Simulation summary

Hf5Sn2 (P-3m1), (11-20) surface by r2SCAN -> E$_{surf}$ 1.5 J m-2
orthorhombic indium orthovanadate, (011) slab by r2SCAN+rVV10 -> E$_{surf}$ 0.9 J m-2